DFT results

amorphous zirconium-nickel-copper-nitrogen (63 at.% Zr, 22 at.% Ni, 5 at.% Cu and 10 at.% N) / r2SCAN meta-GGA (remark: a learned potential made the glass) / density 6.954 g/cm³ / mean coordination 11.6 / mean bond length 2.946 Å / formation energy -0.461 eV/atom
amorphous Si17.7Y12.9P4.2O65.2 / r2SCAN with HSE06's shift (remark: a learned potential made the glass) / calculated Tauc gap 6.63 eV / refractive index at 633 nm 1.675
amorphous Si/Zn-doped In2O3 (13 cation % Si and 7 cation % Zn) / r2SCAN with HSE06's shift (remark: a learned potential made the glass) / refractive index at 633 nm 2.020
amorphous Si89Al11 oxynitride with 87% N / r2SCAN+rVV10 (remark: a learned potential made the glass) / density 3.049 g/cm³ / Young's modulus 238 GPa / mean coordination of the cations 4.03 / mean bond length 1.746 Å / formation energy -1.32 eV/atom